At the r2SCAN level, Ag2InBS4 (I-4) shows an isochoric specific heat at 298 K of 0.368 J/(g K). At the r2SCAN level, CuGaTeS (I212121) shows an isochoric specific heat at 298 K of 0.319 J/(g K). At the r2SCAN+U level, calcium manganate (R-3) shows an isochoric specific heat at 298 K of 0.651 J/(g K). At the r2SCAN level, Ag4SiO4 (P42/n) shows an isochoric specific heat at 298 K of 0.338 J/(g K). According to r2SCAN, Hf2ON2 (I4/mmm) has an isochoric specific heat at 298 K of 0.233 J/(g K). According to r2SCAN+rVV10, pyrophyllite dehydroxylate (Al2Si4O11) has an isochoric specific heat at 298 K of 0.741 J/(g K). According to r2SCAN+rVV10, Ca2MgSn3Te6 (C2/m) has an isochoric specific heat at 298 K of 0.239 J/(g K). According to r2SCAN+rVV10, K2TiS3 (C2/c) has an isochoric specific heat at 298 K of 0.617 J/(g K).